Simulation summary

| Crystal | Symmetry | Functional | Modulus of rigidity (G) [GPa] | Young's modulus [GPa] |
|---|---|---|---|---|
| Ba3Pb2(BO3)3Cl | C2221 | r²SCAN+rVV10 | 25 | 65 |
| AgCuCdSnSe4 | I-4 | DFT-r2SCAN | 17 | 46 |
| In2Bi | P63/mmc | r²SCAN+rVV10 | 11 | 32 |
| HoMn2Si2 | I4/mmm | DFT-r2SCAN | 90 | 221 |
| Hg2SeS | P-4m2 | DFT-r2SCAN | 13 | 35 |
| CaMg3(CO3)4 | R-3 | DFT-r2SCAN | 57 | 146 |
| CrTi4N5 | I4/m | DFT-r2SCAN | 190 | 465 |
| PdBi | P63/mmc | DFT-r2SCAN | 26 | 72 |
| Ag3Al5 | R3m | DFT-r2SCAN | 42 | 111 |
| Ba3MgSi8 | R32 | DFT-r2SCAN | 31 | 79 |
| Cu8Be | I4/mmm | DFT-r2SCAN | 56 | 151 |
| TaAu3 | I4/mmm | DFT-r2SCAN | 53 | 146 |
| NaLa5Te8 | I-4 | DFT-PBEsol | 28 | 71 |
| ScMg2Sn | P4/mmm | r²SCAN+rVV10 | 48 | 115 |
| Sr5Ga2 | C2/c | DFT-r2SCAN | 10 | 25 |
| ordered AlSb0.25As0.75 | P-43m | r²SCAN+rVV10 | 41 | 102 |